{"formula": "α-quartz SiO2", "sg": "P3221, trigonal", "case": "fluorine in an interstitial position, charge +1, atom: Si with 4 O at 1.58 to 1.79 Å, 2.6 Å from the defect", "xc": "r²SCAN", "remark": "metastable, as the same atoms form a lower defect; a lower, rearranged state exists", "ground-state partial charge on silicon from Bader analysis [e]": 3.22, "change in Si Bader charge relative to the perfect crystal [e]": -0.01}
{"formula": "InGaZnO4 (amorphous)", "case": "Ga atom (bonded to 6 O; 2.42 Å from the defect) at interstitial H (charge +1; as a hydroxyl; nearest metals In at 2.3 Å, Ga at 2.4 Å, In at 2.5 Å, Ga at 2.6 Å and Ga at 2.9 Å)", "xc": "r²SCAN", "remark": "such values missed their lab check; a learned potential made the glass", "C_Q (e²qQ/h) of ⁷¹Ga [MHz]": 6.3, "electric-field-gradient (EFG) asymmetry η": 0.44}
{"formula": "W", "sg": "Im-3m, cubic", "case": "He_i diffusion", "xc": "r2SCAN + harmonic transition-state theory", "remark": "not checked against measurements; rough, as the barrier is comparable to kT; most of the impurity would be trapped at vacancies, so a measured diffusivity would be lower", "log10 of the diffusion coefficient in m²/s at 100 °C": -8.2, "log10 of the diffusion coefficient in m²/s at 400 °C": -7.8, "log10 of the diffusion coefficient in m²/s at 800 °C": -7.5, "activation energy for diffusion from the Arrhenius slope at 400 °C [eV]": 0.08, "log10 of the diffusion pre-exponential factor D0 (m²/s) at 400 °C": -7.2}
{"formula": "third transition state in the aqueous cleavage of the Sn-O bond of Sn(OH)3-OSn(OH)3 (a cluster model of SnO2) by two HF", "case": "3 further explicit waters, etchant at 1 mol/L, its parts already together, a path on which the metal first binds the new group; at this point: Sn-O breaks", "xc": "ωB97M-V/SMD//B3LYP-D4", "Sn-O Wiberg bond order (bond to the leaving group)": 0.05, "intrinsic atomic orbital (IAO) charge on the Sn center [e]": 2.04, "IAO atomic charge on the departing O atom [e]": -0.93}
{"formula": "an isolated pair of neutral Cr and Fe atoms", "case": "lowest electronic state found", "xc": "scalar-relativistic r2SCAN", "highest occupied molecular orbital energy at a separation of 1.8 Å [eV]": -3.48, "highest occupied molecular orbital energy at a separation of 2 Å [eV]": -3.47}
{"formula": "β-Ga2O3:Hf (C2/m) with [Hf] = 3.2×10²¹ cm⁻³ (8.33% of the Ga sites)", "case": "r2SCAN cell dimensions of the dopant-free crystal, periodic neutral dopants on 6-coordinate sites with O ligands, spin-orbit effects excluded", "xc": "r²SCAN", "remark": "not checked against measurements", "Fermi velocity relative to that of the undoped band, corrected for supercell zone folding": 0.94, "retained spectral weight (unfolded band, Fermi surface) [%]": 91, "site-projected band weight on Hf (Fermi surface) [%]": 4.5, "fraction of the band on the replaced host atom prior to doping, at the Fermi surface [%]": 4.0}
{"formula": "clean Ru(0001)", "case": "F atom (bonded to Si, and to Ru of the surface) of intact adsorbed SiMe3F, adsorbed at an areal density of 0.99/nm²", "xc": "RPBE ΔSCF on r2SCAN+rVV10 geometries", "remark": "its lab check passed, but had no case like this; at best metastable, as a reacted form is lower", "F 1s binding energy (referenced to the Fermi level, calibrated to one measured line) [eV]": 685.87}
{"formula": "F_i in a-In-Ga-O (In:Ga = 1:2)", "case": "site where it relaxes to a fluoride ion in charge state -1, F coordinated to two In atoms at 2.11 and 2.13 Å, EF at the CBM, relative to ½F2", "xc": "HSE06 (relaxed in HSE06)", "remark": "a learned potential made the glass; not checked against measurements; one site in one model; includes a lasting rearrangement of the glass", "defect formation energy E^f[X^q] for q = -1 [eV]": -3.15}
{"formula": "lone aluminum (Al) atom on free-standing monolayer hexagonal BN with a single B vacancy whose 3 surrounding atoms are O-substituted", "case": "adsorption site, 71-atom periodic sheet", "xc": "HSE06+rVV10 on r2SCAN+rVV10 geometries", "HOMO level, with the atom-side vacuum level as zero [eV]": -3.35, "lowest unoccupied level relative to vacuum on the atom side [eV]": -1.61}
{"formula": "AlAs", "case": "vanadium replacing aluminum, neutral defect with 2 unpaired electrons, concentration 1 × 10²⁰ cm⁻³", "xc": "r2SCAN + T-matrix and Boltzmann transport", "remark": "this method missed its lab check; leaves out scattering by the defect's spin or reorientation", "average phonon-defect relaxation rate 1/τ at 0.5 THz, force-constant change only [ns⁻¹]": 0.010, "average phonon-defect relaxation rate 1/τ at 1 THz, force-constant change only [ns⁻¹]": 0.18, "average phonon-defect relaxation rate 1/τ at 1.5 THz, force-constant change only [ns⁻¹]": 1.1, "average phonon-defect relaxation rate 1/τ at 2 THz, force-constant change only [ns⁻¹]": 4.4, "average phonon-defect relaxation rate 1/τ at 3 THz, force-constant change only [ns⁻¹]": 25, "average phonon-defect relaxation rate 1/τ at 4 THz, force-constant change only [ns⁻¹]": 19}
{"formula": "Hf(OH)3-NHHf(OH)3 + H3O⁺ acid hydrolysis reaction (aq, Hf–N cleavage, cluster model of oxidized Hf nitride surface)", "case": "reactants plus 3 explicit H2O, etchant conc. 1 M, hydrolysis route", "xc": "r2SCAN-D4/SMD//B3LYP-D4", "remark": "this method missed its lab check; the change with temperature is unreliable; rough, as its top isn't a saddle; the metal has fewer neighbors than in many solids, so may react far more easily than its film; the metal may hold too few waters; ωB97M-V's barriers on metals are below measured ones; forms with a further bridge, which can be much lower, were left out", "log10 of the Eyring rate constant per bond (s⁻¹) at 80 °C and 1 M etchant": 5.0, "log10 of the Eyring rate constant per bond (s⁻¹) at 160 °C and 1 M etchant": 6.6}
{"formula": "amorphous In-Ga-Zn oxide (In:Ga:Zn = 5:1:6)", "case": "In atom (bonded to 6 O at 2.10 to 2.31 Å), defect-free, quenched sample 4", "xc": "HSE06 on r2SCAN geometries", "remark": "such values missed their lab check, which had only other elements; a learned potential made the glass", "¹¹⁵In NQCC (C_Q) [MHz]": 147}
{"formula": "layered hexagonal (held flat) GaN with Ge on 6.25% of the cation sites and compensating vacancies on 2.08% of the cation sites", "case": "stress-free, one quasi-random Ga44Ge3N48 cell", "xc": "r2SCAN+rVV10", "remark": "not checked against measurements", "a [Å]": 3.292, "c-axis length [Å]": 4.715}
{"formula": "gas-phase dissociative electron attachment e⁻ + SiCpH2 → SiH2 + Cp⁻", "xc": "r2SCAN-D4//ωB97X-D3(BJ)", "remark": "not checked against measurements", "thermochemical threshold at 0 K [eV]": 0.56}
{"formula": "SiBr3N(CH3)2* decomposition to SiBr2N(CH3)2* + Br* on the Si termination of C49-TiSi2(021) in the a < c < b cell setting", "xc": "harmonic transition-state theory on RPBE//rev-vdW-DF2", "log10 of the reverse rate constant in s⁻¹ at 300 °C, per site at unit coverages": 0.3, "log10 of the reactive sticking coefficient at 300 °C": -15.6}
{"formula": "interfacial Cu in the Rh(111)/bcc-Ta(110) coincidence-lattice supercell", "case": "0.75 nm² of interface per solute atom, supercell with 6:5 surface cells, rotation angle 19.5°, in-plane strains in Ta of -0.4% and -2.4%", "xc": "RPBE", "remark": "not checked against measurements; an idealized interface, with no sites tried inside the Ta", "ΔE_seg for the most stable segregation site, bulk Rh substitutional reference (negative = attractive) [eV]": -0.16}
{"formula": "thermal ALD of CoAl on Al/Co-terminated CoAl(110) from CoCp2, then AlH3(N(CH3)3)", "case": "doses: 10 Pa for 2 s then 100 Pa for 10 s, with 5 s purges", "xc": "a mean-field microkinetic model on rev-vdW-DF2 (worse than guessing on published processes)", "remark": "this model missed its lab check; the model has no sink for the precursor's carbon, so any that stays limits growth; the cycles deposit an excess of the co-reactant's metal, off the film's composition, with solid C favoured; the co-reactant alone keeps depositing its own metal", "net Al gain per ALD cycle at a substrate temperature of 400 °C [atoms/nm²]": 1.1e+07, "net Co gain per ALD cycle at a substrate temperature of 400 °C [atoms/nm²]": 0.53}
{"formula": "amorphous InGaZnO_x (In/Ga/Zn molar ratio 4/1/1)", "case": "O atom (of a hydroxyl; neighbours Zn at 2.05 Å (which has 4 O), In at 2.16 Å (6 O), In at 2.16 Å (6 O); H at 1.015 Å; 1.01 Å from the defect) at interstitial H (charge +1; as a hydroxyl; nearest metals Zn at 2.2 Å, Zn at 2.3 Å, In at 2.7 Å, In at 2.7 Å and In at 2.8 Å)", "xc": "LAK with a full core hole on r2SCAN geometries", "remark": "such values missed their lab check; a learned potential made the glass; includes a lasting rearrangement of the glass", "change in oxygen K-edge X-ray absorption onset energy from that of the same atom without the defect [eV]": 1.60, "O K-edge XAS spectral centroid relative to that of the same atom in the absence of the defect [eV]": 1.25}
{"formula": "initially bare Al(100), after adsorbing 18.9 F per nm²", "case": "reaction F(g) → F(surface), 1.27 nm² cell", "xc": "r2SCAN+rVV10", "remark": "this method missed its lab check; a rebuilt layer, which a real surface needn't reach", "average ΔE of reaction over the coverage range from zero to the present coverage [eV]": -5.77}
{"formula": "Al/Ni-terminated NiAl(110) with one Ni atom 4.2 Å below the surface replaced by I", "xc": "rev-vdW-DF2", "remark": "this method missed its lab check on pure metals", "formation energy of substitutional I on the Ni site, with μ_I from gas-phase HI − ½ H2 and μ_Ni from ferromagnetic bulk Ni [eV]": 5.94}
{"formula": "gas-phase reaction PH2(hmds) → PH + SiMe3(NHSiMe3)", "case": "hmds: bis(trimethylsilyl)amido", "xc": "ωB97M(2)//PBE0-D3(BJ)", "remark": "not checked against measurements", "ΔH(298 K) of reaction [kJ/mol]": 201.6}
{"formula": "α-Al2O3", "sg": "R-3c, rhombohedral", "case": "nitrogen in an interstitial position, charge 0, spin 1/2, about C1 symmetry, nucleus: O with 4 Al at 1.81 to 2.04 Å, 3.3 Å from the atom with the most spin", "xc": "PBEsol on HSE06 geometries", "isotropic ¹⁷O hyperfine constant A_iso [MHz]": -12.8, "axial component of the ¹⁷O hyperfine tensor, (A∥ − A_iso)/2 [MHz]": -6.62, "electric quadrupole interaction constant eQV_zz/h of O-17 [MHz]": 3.00, "Voronoi atomic spin population ρ [electrons]": 0.038}
{"formula": "the gas-phase dissociative electron attachment e⁻ + n-C4F9 → CF3CF2CF2CF + F⁻", "case": "parent molecule: nonafluorobutyl radical", "xc": "PBE0-D3(BJ)//ωB97X-D3(BJ)", "remark": "not checked against measurements", "thermochemical threshold at 0 K [eV]": 1.76}
{"formula": "reaction HO2(g) + e⁻ → OH⁺(g) + O(g) + 2e⁻", "case": "parent molecule: hydroperoxyl radical", "xc": "CCSD(T)//ωB97X-D3(BJ)", "remark": "not checked against measurements", "thermochemical threshold at 0 K [eV]": 15.63}